Calculated properties

We ran DFT-r2SCAN on the (100) surface of NiPt3Si4 (space group P21/m) (ending in Si over Si and Ni2Pt2 and, on the other side, ending in 2 Si over 4 Pt) and found that its mean surface energy is 1.78 J/m² and its mean tensile surface stress averaged over directions is 2.8 N/m.